Calculated properties

compound; space group; lab value; method; shear modulus [GPa]; Young's modulus [GPa]; Poisson ratio; density [g/cm³]; hydrostatic bulk modulus [GPa]; universal anisotropy index
Sr4OBr6; P63mc; density 4.38 g/cm³ (hexagonal, directly measured density); r2SCAN+rVV10; 15.5; 40.7; 0.31; 4.46; 35.7; 0.03
Nb5Si3P; No. 193; -; r²SCAN; 83.9; 220; 0.31; 6.86; 188; 0.64
Ta4WMo3; Pmmm; -; r²SCAN; 77.7; 211; 0.36; 14.9; 244; 0.36
Ni9Al3C; P4/mmm; -; r²SCAN; 87.7; 230; 0.31; 7.37; 203; 0.53
δ-Er2S3; -; density 6.07 g/cm³ (monoclinic, 298 K); r²SCAN; 36.3; 93.7; 0.29; 6.20; 75.0; 0.23
YAu3Al7; No. 167; -; r²SCAN; 69.9; 174; 0.24; 7.35; 113; 0.22
Ti3VRh2; P4/mmm; -; r²SCAN; 63.1; 169; 0.34; 7.45; 175; 0.38
Ag4P3Se4; P-1; -; r²SCAN; 14.5; 37.6; 0.29; 5.40; 29.2; 0.83
CaNi2Zn5; No. 71; -; r²SCAN; 27.9; 73.8; 0.32; 6.28; 67.4; 0.54
Mg7(HAsO4)4(AsO4)2; No. 2; -; r²SCAN; 51.1; 130; 0.27; 3.65; 93.5; 0.23
Y2Hf2O5Se2; No. 139; -; r²SCAN; 56.8; 148; 0.30; 6.77; 122; 0.73
LaNb2Ru2; No. 139; -; r²SCAN; 31.1; 86.8; 0.40; 8.39; 137; 1.2